SevenNet-l3i5 (machine-learned potential) gives triclinic InSeO3F (space group P-1) a volume per atom of 15.2 Å^3/atom. HSE06 gives orthorhombic Bi3Te4 (space group Cmmm) a volume per atom of 36.1 Å^3/atom.